With HSE06 on r²SCAN geometries, we obtain for an O atom (of a hydroxyl; neighbours Ga at 1.90 Å (which has 4 O), Zn at 2.07 Å (5 O), In at 2.52 Å (5 O); H at 0.972 Å; 0.97 Å from the defect) at interstitial H (charge -1; as a hydroxyl; nearest metals Ga at 2.5 Å, Zn at 2.5 Å, Ga at 2.9 Å, Zn at 2.9 Å and Zn at 3.2 Å) in reduced-density amorphous InGaZnO₄ (ρ = 4.75 g cm⁻³) (remark: such values missed their lab check; a learned potential made the glass; metals trap two of the electrons, and in HSE06 such forms are almost never as stable as charge +1; includes a lasting rearrangement of the glass) a C_Q (e²qQ/h) of ¹⁷O of -6.57 MHz and a quadrupolar asymmetry parameter ηQ of 0.60.